[hybrid DFT (HSE06)] c-boron nitride, Vac_N-Vac_B complex, charge +2, spin 1, about C3v symmetry, nucleus: B with 4 N at 1.56 to 1.57 Å, 3.86 Å from the atom with the most spin, mean of 6 alike: ¹¹B quadrupolar coupling constant CQ = 0.08 MHz, integrated spin magnetization in the atom's Voronoi volume = 0.004 electrons, site-projected net spin of p character (PAW sphere) = 0.003 electrons